Calculated properties

* Cs2AlP3O10 (space group P2_1/c), at 300 kelvin: r²SCAN cubic forces at classical thermal displacements percent of harmonic 13, four phonon percent of heat carrying phonons scattering 19, tunnelling percent of conductivity 42
* niobium(V) oxide (space group P2_12_12_1), at 300 kelvin: r²SCAN cubic forces at classical thermal displacements percent of harmonic 14, four phonon percent of heat carrying phonons scattering 11, tunnelling percent of conductivity 17
* AgZnAl2 (space group R-3m): r²SCAN resistivity rise at 300 K 0.37 % per K, resistivity at 77 K 1.2 μΩ cm, resistivity of 8nm wire along best of three axes at 300 K 15 μΩ cm, current weighted mean free path at 300 K 14 nm, Drude lifetime at 300 K 11 fs, electronic thermal conductivity by Wiedemann Franz at 300 K 92 W/(m K)
* BaAgAuGeS4 (space group C2), at 300 kelvin: r²SCAN+rVV10 frequency below which heat is carried (50%) 25 cm-1, frequency below which heat is carried (90%) 74 cm-1
* GeAs4S8 (space group F-43m): r²SCAN strongest infrared line 364 cm-1, strongest infrared line's intensity 2290 km/mol, total infrared intensity 8201 km/mol, highest polar longitudinal frequency 388 cm-1
* pentavanadium octasulfide (space group C2/m), at 300 kelvin: r²SCAN cubic forces at classical thermal displacements percent of harmonic 17, four phonon percent of heat carrying phonons scattering 9, tunnelling percent of conductivity 3
* Zn3BeTe4 (space group P-43m), holes: r²SCAN + spin-orbit coupling Seebeck coefficient at 300 K (doping 1e+18 per cm³) 463 μV/K, Seebeck coefficient at 300 K (doping 1e+19 per cm³) 269 μV/K, Seebeck coefficient at 300 K (doping 1e+20 per cm³) 104 μV/K, Seebeck coefficient at 300 K (doping 1e+21 per cm³) 30 μV/K
* Sr2InF7 (space group P21/c), electrons: r²SCAN + spin-orbit coupling Seebeck coefficient at 600 K (doping 1e+18 per cm³) -516 μV/K, Seebeck coefficient at 600 K (doping 1e+19 per cm³) -320 μV/K, Seebeck coefficient at 600 K (doping 1e+20 per cm³) -144 μV/K